First-principles data

formula	system	theory	remark	Rice-Wang change in the work of separation per solute atom (negative if embrittling) (solute at its most stable site on either fracture surface) [eV]
B at the Σ5 symmetric tilt grain boundary on the (310) plane with [001] tilt axis in fcc Rh	one impurity atom per 0.91 nm²	PBEsol	only its sign in r2SCAN was checked against measurements	0.14